1. In2PO5 (space group P-1, #2), As_O center (site 1 of 5), 1 in every 20 substituted: PBE0@PBE computed highest occupied to lowest unoccupied eigenvalue gap 1.479 eV, net spin magnetic moment per cell 0.994 μB, highest spin magnetic moment among all atomic sites 0.247 μB